{"compound": "one Si atom replacing C in the vicinity of the SiO2/4H-SiC(11-20) interface", "system": "0.3 Å into the 4H-SiC from interface 2, at a site bonded to 1 O + 3 Si", "method": "hybrid DFT (HSE06)", "remark": "one site in one model; includes a wider rearrangement of the stack; its depth differs with its charge; this method missed its lab check; includes rebonding", "vertical (+1 → +2) level relative to the valence band maximum of 4H-SiC [eV]": 0.10, "Franck-Condon shift in the final state of the +1 → +2 charge transition [eV]": 1.06, "ΔQ = (Σ mi ΔR_i²)^½ between charge states +2 and +1 [amu^½ Å]": 17.7}